First-principles data

transition state of the gas-phase oxidative addition Ir(acac)(CO)2 + HBr → IrH(acac)Br(CO)2, singlet path; acac: acetylacetonate by ωB97X-D3(BJ) -> d(Br–H) of the breaking bond 1.84 angstrom, MBO(Br–H) for the breaking bond 0.39, r_Ir–Br (forming bond) 2.77 angstrom, Ir–Br Mayer bond order (forming bond) 0.43, r_Ir–H (forming bond) 1.62 angstrom, Ir–H Mayer bond order (forming bond) 0.59
gas-phase oxidative addition MoCp(CO)(NO) + HBr → MoHCpBr(CO)(NO) by ωB97X-D3(BJ) (remark: the path may end in a higher isomer of the product) -> Br···H separation in the product after cleavage of this bond 3.98 angstrom, Mayer bond order of the broken Br-H bond in the product 0.00, new Mo–Br bond length in the product 2.57 angstrom, product Mayer bond order for the newly created Mo–Br bond 0.92, new Mo–H bond length in the product 1.68 angstrom, product Mayer bond order for the newly created Mo–H bond 0.77